First-principles data

orthorhombic CoBiYS5 (Pmn2_1, no. 31) by r2SCAN+rVV10 -> magnetic moment per atom 0.00 μB per atom
Fe2TiO5 (Cmc21) by r2SCAN+U -> max. atomic moment 3.68 μB, magnetic polarization J 0.00 T, min(E_non-FM) − EFM -186 meV per magnetic atom
Ti5C2S (C2/m) by r2SCAN -> mean atomic volume 13.0 Å³ per atom
orthorhombic K2CuMn2S4H (Pmc2_1, no. 26) by HSE06 -> calculated VBM–CBM gap 2.89 eV
rhombohedral BiMnLi3Te (R-3m, no. 166) by r2SCAN+rVV10 -> magnetization allowing for noncollinear spins 0.00 T, resultant moment per magnetic site with spin orientations relaxed 0.00 μB
tetragonal Mn7VC (P4/mmm, no. 123), (110) surface by r2SCAN -> vacuum work function 4.39 eV
orthorhombic In3Pd8Ni (Fmmm, no. 69), double counting: fixed, kelvin: 600 by PBEsol+DMFT at 600 K with a fixed double counting -> magnetic-ion character at the poorer band edge in DMFT, set to 0 if gapless or if a wide band determines the gap 0.00 %
trigonal HfNiTe4 (P31m, no. 157) by r2SCAN+rVV10 -> D_calc 7.86 g/cm^3, energy above the lowest-energy combination of other phases 151 meV/atom, E_coh per atom 4.06 eV per atom, DOS at the Fermi level 0.60 per eV per atom
Mn3P2 (P42/mcm) by r2SCAN+rVV10 -> D_calc 4.22 g/cm^3, E_coh per atom 4.01 eV per atom; vs experimental value: Mn3P2 (phase not stated): density = 5.12 g/cm³ (291 K)
stannite CoCu2GeS4 by HSEsol -> max. atomic moment 2.46 μB, magnetic polarization J 0.00 T, min(E_non-FM) − EFM -11 meV per magnetic atom
monoclinic NbAu2BaS4 (Cm, no. 8) by r2SCAN -> mean atomic volume 24.3 Å³ per atom
orthorhombic FeNiCuS4 (Imma, no. 74) by r2SCAN+rVV10 -> formation energy per atom -0.47 eV per atom